Computed values

We ran HSE06 on N on S's site in MgS (F-43m) and found that its (2+/+) CTL above the VBM is 0.49 eV, its (2+/+) CTL below the CBM is 4.04 eV, its (+/0) CTL above the VBM is 0.70 eV, its (+/0) CTL below the CBM is 3.83 eV, its (0/-) CTL above the VBM is 1.39 eV and its (0/-) CTL below the CBM is 3.13 eV.

We ran r²SCAN + SOC on La2Co3 (P-3m1, #164) and found that its orbital moment of La for c-axis magnetisation is -0.011 Bohr magnetons and its La orbital moment for magnetization along the a axis is -0.001 Bohr magnetons.

When Mg3Nb6O11 (P-3m1, #164) is calculated with r²SCAN with HSE06 band edges, the p-type Fermi-level pinning energy relative to the valence band maximum is -0.28 eV and the n-type doping limit below the CBM is -0.41 eV.

We ran r²SCAN+rVV10 on BaAu2InS4 (I222, #23) and found that its magnitude of the Au quadrupole coupling constant is 378 MHz and its highest pure quadrupole resonance frequency of gold is 190 MHz.

We ran r2SCAN on recoil-free γ-ray resonance absorption by iridium-193 in Rh3Ir (Cmmm, #65) and found that its Ir quadrupole splitting is -0.35 mm/s, its EFG V_zz (Ir) is -2.21 ×10²¹ V/m² and its asymmetry parameter of the electric field gradient at Ir is 0.40.

We ran r²SCAN with HSE06 band edges on Nb-site vanadium in monoclinic AlNbO4 (in the growth that favours it most) and found that its formation energy in the +1 charge state with the Fermi level at the valence band maximum is -0.55 eV, its formation energy in the 0 charge state with the Fermi level at the valence band maximum is 0.30 eV, its formation energy in the -1 charge state with the Fermi level at the valence band maximum is 3.91 eV and its formation energy in the -2 charge state with the Fermi level at the valence band maximum is 8.80 eV.

We ran r²SCAN+rVV10 on a film of cubic erbium antimonide (100) on silica (001) [I-42d] (remark: this method failed a lab check: work of separation) and found that its W_sep is 0.50 J m⁻².

We ran r²SCAN + SOC on Cd3MnTe4 (Pmm2, #25) and found that its Mn orbital moment for magnetization along the b axis is 0.026 Bohr magnetons and its orbital moment of Mn for c-axis magnetisation is 0.025 Bohr magnetons.

When CdZn4Te5 (P3m1, #156) is calculated with HSE06 + SOC, the intrinsic S_cc(900 K) is -933 μV K⁻¹.

When V2PdPt (Cmmm, #65) is calculated with r2SCAN (remark: The state that began with all its spins parallel has lost its moments, and lies 57 meV per spin above this order in r2SCAN, which is far less than parallel spins do in the model. So its spins don't follow the model, and none of these values can be relied on), the minimum spin-wave velocity is 58 km s⁻¹.

We ran r²SCAN + SOC on ZrMnCuSi2 (I-4m2, #119) and found that its m_L(Zr) with the spin axis along [−0.16 0 1] is 0.000 Bohr magnetons, its m_L(Mn) with the spin axis along [−0.16 0 1] is 0.012 Bohr magnetons, its m_L(Zr) with the spin axis along [1 0 0.02] is -0.003 Bohr magnetons and its m_L(Mn) with the spin axis along [1 0 0.02] is 0.023 Bohr magnetons.

When Sr2CoTiO6 (P4/mmm, #123) is calculated with HSE06, the theoretical E_g (one spin channel) is 1.58 eV.

We ran r²SCAN + SOC on Ti2Mn3Ru (P63/mmc, #194) and found that its magnetic anisotropy energy density is 0.080 MJ/m³ and its magnetocrystalline anisotropy (MCA) is 0.014 meV per magnetic atom.

When electron transport in 51R-SiC is calculated with HSE06 + SOC, the Seebeck coefficient at 600 K and a carrier concentration of 1e+18 cm⁻³ is -521 μV K⁻¹, the Seebeck coefficient at 600 K and a carrier concentration of 1e+19 cm⁻³ is -323 μV K⁻¹, the Seebeck coefficient at 600 K and a carrier concentration of 1e+20 cm⁻³ is -133 μV K⁻¹ and the Seebeck coefficient at 600 K and a carrier concentration of 1e+21 cm⁻³ is -76 μV K⁻¹.

When Nb-site Ti (Ti_{Nb}) in Li4TaNb3O12 (R3, #146) (site 3a at 0 0 0.86, in the growth that favours it most) is calculated with r²SCAN with HSE06 band edges, the formation energy in the +3 charge state with the Fermi level at the valence band maximum is -1.93 eV, the formation energy in the +2 charge state with the Fermi level at the valence band maximum is -0.86 eV, the formation energy in the 0 charge state with the Fermi level at the valence band maximum is 1.99 eV and the formation energy in the -1 charge state with the Fermi level at the valence band maximum is 3.02 eV.

We ran HSE06 + SOC on hole carriers in CuHg2GaTe4 (I-42m, #121) and found that its Seebeck coefficient at 300 K and a carrier concentration of 1e+18 cm⁻³ is 331 μV K⁻¹, its Seebeck coefficient at 300 K and a carrier concentration of 1e+19 cm⁻³ is 186 μV K⁻¹, its Seebeck coefficient at 300 K and a carrier concentration of 1e+20 cm⁻³ is 91 μV K⁻¹ and its Seebeck coefficient at 300 K and a carrier concentration of 1e+21 cm⁻³ is 25 μV K⁻¹.

We ran r²SCAN+rVV10 with HSE06 band edges on In-site Mn (Mn_{In}) in InSb2S4Cl (C2/m, #12) (in the growth that favours it most) and found that its defect formation energy with E_F halfway between the VBM and CBM is 0.39 eV.

We ran r2SCAN on BaGa2SiS6 (P1, #1) and found that its Si rms displacement from equilibrium along a, ⟨u_a²⟩^(1/2), at 298 K is 0.092 Å, its b-axis RMS displacement of Si at 298 K is 0.092 Å, its root mean square atomic displacement (Si, ∥ c, 298 K) is 0.099 Å, its S rms displacement from equilibrium along a, ⟨u_a²⟩^(1/2), at 298 K is 0.110 Å, its b-axis RMS displacement of S at 298 K is 0.106 Å and its root mean square atomic displacement (S, ∥ c, 298 K) is 0.107 Å.

When IrSe2F (R3m, #160) is calculated with r²SCAN+rVV10, the EFG V_zz (Ir) is 18.1 ×10²¹ V/m², the asymmetry parameter of the electric field gradient at Ir is 0.00, the magnitude of the Ir quadrupole coupling constant is 358 MHz and the highest pure quadrupole resonance frequency of iridium is 179 MHz.

We ran r²SCAN with HSE06 band edges on La on Ba's site in BaGa4O7 (Pmn21) (in the growth that favours it most) and found that its defect formation energy with E_F halfway between the VBM and CBM is -0.34 eV.

We ran r2SCAN on Y2NiP (Amm2) and found that its shear modulus G is 55.1 GPa, its Young's modulus E is 138 GPa, its Poisson's coefficient ν is 0.25, its bulk modulus is 93.7 GPa and its Ranganathan–Ostoja-Starzewski anisotropy index is 0.21.

When VNiPt4 (Cmmm, #65) is calculated with r2SCAN, the asymmetry parameter of the electric field gradient at Ni is 0.29.

When S on the P site (S_{P}) in CuGePS (R3m, #160) is calculated with HSE06, the (+/0) CTL above the VBM is 0.44 eV, the (+/0) CTL below the CBM is 0.20 eV, the (0/-) CTL above the VBM is 0.62 eV and the (0/-) CTL below the CBM is 0.02 eV.

When Fe6CoRh (P4/mmm, #123) is calculated with r²SCAN + SOC, the magnetic anisotropy energy density is -0.035 MJ/m³ and the magnetocrystalline anisotropy (MCA) is -0.0030 meV per magnetic atom.